Calculated properties

IrRu2TiO8 in Pmmm
functional: SevenNet-0 (machine-learned potential)
lowest optical phonon at the zone centre (negative if imaginary): -126.3 cm⁻¹

PbCdCs2H6 in Fm-3m
functional: PET-MAD-S 1.6 (machine-learned potential)
lowest optical phonon at the zone centre (negative if imaginary): 67.82 cm⁻¹

half-Heusler NiHfSi, +2.25% strain applied along the [001] axis
functional: PET-OMat-S (machine-learned potential)
lowest optical phonon at the zone centre (negative if imaginary): 231.4 cm⁻¹

ZrSi3C4 in P3m1
functional: PET-MAD-S 1.6 (machine-learned potential)
lowest optical phonon at the zone centre (negative if imaginary): -36.05 cm⁻¹

AlInPSb in Pmm2
functional: PBE
lowest optical phonon at the zone centre (negative if imaginary): 65.89 cm⁻¹

RuMo in P-6m2, (0001) in-plane biaxial strain of -3.6%
functional: r2SCAN
lowest optical phonon at the zone centre (negative if imaginary): 140.8 cm⁻¹

PbSnBa2O6 in Fm-3m, under biaxial strain of +2% in the (001) plane, other dimensions fixed
functional: PET-MAD-S 1.6+D3(BJ) (machine-learned potential)
lowest optical phonon at the zone centre (negative if imaginary): -100.9 cm⁻¹

ZrSiC2 in P6_3mc, under biaxial strain of +3% in the (0001) plane, other dimensions fixed
functional: PBEsol
lowest optical phonon at the zone centre (negative if imaginary): 43.50 cm⁻¹

CoNi2Al in R3m
functional: EAM (force field)
remark: doubtful: it relaxed to a cell whose proportions differ from the given one's by over 8%
lowest optical phonon at the zone centre (negative if imaginary): 85.49 cm⁻¹

rhombohedral Bi2Se3 in R-3m
functional: PBE+D3
lowest optical phonon at the zone centre (negative if imaginary): 43.64 cm⁻¹

wurtzite InAs in P6_3mc, (0001) in-plane biaxial strain of -2%
functional: SevenNet-0 (machine-learned potential)
lowest optical phonon at the zone centre (negative if imaginary): 41.01 cm⁻¹

Na3PS4 in P-42_1c, 3 GPa
functional: LDA
lowest optical phonon at the zone centre (negative if imaginary): 18.29 cm⁻¹
mean electronic relative permittivity: 4.865